Simulation summary

Calculations on baddeleyite TiO₂ with PBEsol+DMFT yield a largest persistent d-electron local moment in the paramagnet of 0.000 μ_B and a largest instantaneous d-electron local moment of 1.164 μ_B.
With PBEsol+DMFT, we obtain for the MnPdGa₂(110) surface (space group P4/mmm, #123) (3.9 Å film) a largest persistent d-electron local moment in the paramagnet of 3.356 μ_B and a largest instantaneous d-electron local moment of 3.536 μ_B.
Calculations on Hf₃Zr₃CoAl₂ (space group P-62m, #189) with PBEsol+DMFT yield a largest persistent d-electron local moment in the paramagnet of 0.071 μ_B, a largest instantaneous d-electron local moment of 1.443 μ_B and a quasiparticle mass enhancement of 1.025.
Calculations on In_Ge in CuAl2-type FeGe₂ (1 in 16) with PBEsol+DMFT yield a largest persistent d-electron local moment in the paramagnet of 1.030 μ_B and a largest instantaneous d-electron local moment of 1.946 μ_B.
With PBEsol+DMFT, we obtain for vanadium at the germanium position in GeS₂ (space group P4₂/nmc, #137) (1 in 8) a largest persistent d-electron local moment in the paramagnet of 1.037 μ_B and a largest instantaneous d-electron local moment of 1.856 μ_B.
Calculations on MoGaO₃ (space group C2/c, #15) with PBEsol+DMFT (remark: not the ground state) yield a largest persistent d-electron local moment in the paramagnet of 2.779 μ_B and a largest instantaneous d-electron local moment of 2.939 μ_B.
With PBEsol+DMFT, we obtain for S_Cl (14-fold site) in YH₆Cu₃O₆Cl₃ (space group P-3m1, #164) (1 in 6) (remark: not the ground state) a largest persistent d-electron local moment in the paramagnet of 0.875 μ_B and a largest instantaneous d-electron local moment of 0.947 μ_B.
With PBEsol+DMFT, we obtain for a slab cut parallel to the (110) plane of Ti₂WRh (about 9 Å thick, with Cr for the outermost Ti) a largest persistent d-electron local moment in the paramagnet of 1.715 μ_B, a largest instantaneous d-electron local moment of 2.665 μ_B and a quasiparticle mass enhancement of 2.373.